Calculated properties

| Compound | Case | Functional | Remark | κ_ph at 300 K for a 20 nm phonon-boundary scattering length [W/(m·K)] | κ_ph at 300 K for a 100 nm phonon-boundary scattering length [W/(m·K)] | κ_ph at 300 K for a 1000 nm phonon-boundary scattering length [W/(m·K)] |
|---|---|---|---|---|---|---|
| 3C-silicon carbide | Ti dopant on a C site, charge state +1, 1 unpaired electron, off-center Ti, resembling a vacancy-interstitial pair, phonon-carrier scattering neglected, defect concentration 1×10²⁰ cm⁻³ | PBEsol (partly with r2SCAN force constants) + T-matrix and Boltzmann transport | the same calculation in r2SCAN missed its lab check on dopants that give free carriers; the defect's scattering is probably a little low; leaves out scattering by the defect's spin or reorientation; may not be converged in the phonon mesh; from a small supercell, whose images affect the defect strongly; sensitive to a small gap between the defect's levels | 24.0 | 44.5 | 72.3 |